r2SCAN molecular dynamics run on zinc-blende ZnS(110), with one H2S for each top Zn, a third of them split into SH and H, recoil ejection of Zn(SH) from the surface, 10.83 eV of recoil energy imparted along the outward normal to the entire Zn(SH) moiety, attached via 3 Zn–S bonds with its Zn lying 2.71 Å beneath the topmost atom, 1.22 nm² simulation cell, 0 K, single run finished: magnetic moment within the Zn(SH)'s atomic spheres (at 12.85 fs) = 0.00 μB, magnetic moment within the Zn(SH)'s atomic spheres (at 22.99 fs) = 0.00 μB, magnetic moment within the Zn(SH)'s atomic spheres (at 35.73 fs) = 0.00 μB, magnetic moment within the Zn(SH)'s atomic spheres (at 48.92 fs) = 0.00 μB, magnetic moment within the Zn(SH)'s atomic spheres (at 62.12 fs) = 0.00 μB, magnetic moment within the Zn(SH)'s atomic spheres (at 77.52 fs) = 0.00 μB